Computed values

According to HSE12, Li4Be4AsP3 in Imm2, no. 44 has a transverse speed of sound in a polycrystal of 4.428 km/s and an elastic Debye temperature of 599.6 K.
At the PBEsol level, KRbAsOF5 in Imm2, no. 44 shows a transverse speed of sound in a polycrystal of 1.539 km/s and an elastic Debye temperature of 200.4 K.
At the r2SCAN level, α-VIr shows a transverse speed of sound in a polycrystal of 2.959 km/s and an elastic Debye temperature of 412.3 K.
At the PBEsol level, FeTi in R-3m shows a transverse speed of sound in a polycrystal of 3.839 km/s and an elastic Debye temperature of 551.5 K. Measurements on FeTi (CsCl type, Pm-3m) find a Debye temperature of 529 K (Mossbauer lattice temperature from 78-295 K slope, bare Fe atom mass assumed, 57Fe Mossbauer recoil-free fraction).
At the PBEsol level, Li2SrPbAs2 in P-3m1, no. 164 shows a transverse speed of sound in a polycrystal of 2.327 km/s and an elastic Debye temperature of 273.1 K.
At the PBEsol level, K2NaTlI4 in P2/m, no. 10 shows a transverse speed of sound in a polycrystal of 1.264 km/s and an elastic Debye temperature of 122.8 K.
At the PBEsol level, Sr2CaMgO4 in Cmmm, no. 65 shows a transverse speed of sound in a polycrystal of 3.740 km/s and an elastic Debye temperature of 506.5 K.
According to MACE-MPA-0 (machine-learned potential), Ta4Ni5Ir3 in C2/m, no. 12 has a transverse speed of sound in a polycrystal of 2.593 km/s and an elastic Debye temperature of 357.9 K.
According to PBEsol, BaPbC4N4S4 in C2, no. 5 has a transverse speed of sound in a polycrystal of 1.721 km/s and an elastic Debye temperature of 212.1 K.
At the PET-OMAD-S (machine-learned potential) level, CuPt3Cd8 in Pm-3m, no. 221 shows a transverse speed of sound in a polycrystal of 1.065 km/s and an elastic Debye temperature of 131.2 K.
According to PBEsol, Ba2YK5S6 in C2/m, no. 12 has a transverse speed of sound in a polycrystal of 1.608 km/s and an elastic Debye temperature of 166.5 K.
According to HSE12, VWRhAu in Pmmm, no. 47 has a transverse speed of sound in a polycrystal of 2.976 km/s and an elastic Debye temperature of 404.9 K.